First-principles data

## SnS-type monolayer of GeS at the transition state of uniform polarization reversal, doped by two symmetric gates, carriers at 300 K, atoms held fixed
PBEsol results
remark: not checked against measurements
electronic free energy relative to its polar form with 10×10¹³ holes per cm²: 72.42 meV per 4-atom cell
electronic free energy relative to its polar form with 3×10¹³ holes per cm²: 85.66 meV per 4-atom cell
electronic free energy relative to its polar form with 1×10¹³ holes per cm²: 89.39 meV per 4-atom cell
electronic free energy relative to its polar form with no carriers: 92.12 meV per 4-atom cell
electronic free energy relative to its polar form with 1×10¹³ electrons per cm²: 86.22 meV per 4-atom cell
electronic free energy relative to its polar form with 3×10¹³ electrons per cm²: 74.71 meV per 4-atom cell